We ran HSE06 on Cs2Ca2H2ClF3 (Fmmm) and found that its theoretical band gap is 5.12 eV.
We ran HSEsol+SOC on Ga$_{2}$BAs$_{2}$Sb (Imm2, #44) and found that its theoretical band gap is 1.17 eV.
When RhTaBaO$_{6}$(11-20) (P312, #149) (film thickness 7.9 Å) is calculated with HISS, the theoretical band gap is 2.09 eV.
We ran r2SCAN+rVV10 on Al$_{4}$CoY$_{2}$Ge$_{2}$ (I4/mmm, #139) and found that its theoretical band gap is 0.00 eV.
When a (101) thin film of Co$_{2}$GdB$_{2}$ (around 10 Å in thickness) is calculated with BEEF-vdW, the theoretical band gap is 0.00 eV.
When the (100) surface of Ba3Rh (Cmcm) (10.6 Å film) is calculated with HSE06, the theoretical band gap is 0.00 eV.
When MoTiNb$_{2}$C$_{4}$(100) (I-4m2, #119) (film thickness 4.4 Å) is calculated with r2SCAN+D3(BJ)-ATM, the theoretical band gap is 0.00 eV.
We ran HSE03 on TlAsTe$_{2}$(11-20) (R3m, #160) (film thickness 4.2 Å) and found that its theoretical band gap is 1.53 eV. Experimentally, bulk TlAsTe2 (amorphous) has an optical gap of 0.62 eV (300 K).
We ran HSE06+D3 on ordered BTe0.5Se0.5S (#2) and found that its theoretical band gap is 2.40 eV.
We ran HSE12s on Ga6PAs2Sb3 (Cm) and found that its theoretical band gap is 0.72 eV.
We ran r2SCAN on CuCd2InS4 (I-42m) and found that its theoretical band gap is 0.60 eV.
When the (010) surface of Y2RhSi2 (C2/m) (8.3 Å film) is calculated with r2SCAN+D3(BJ), the theoretical band gap is 0.00 eV.
When NbTa$_{11}$ (Cmmm, #65) is calculated with HSEsol, the theoretical band gap is 0.00 eV.
We ran HSE06 on Zn$_{3}$HgCdTe$_{5}$ (R3m, #160) and found that its theoretical band gap is 1.16 eV.
We ran PBEsol+DMFT on Co$_{2}$MnTi (P4/mmm, #123) and found that its theoretical band gap is 0.00 eV.
When Cd$_{2}$BaK$_{2}$Te$_{4}$(010) (C2/m, #12) (film thickness 6.9 Å) is calculated with HISS, the theoretical band gap is 0.74 eV.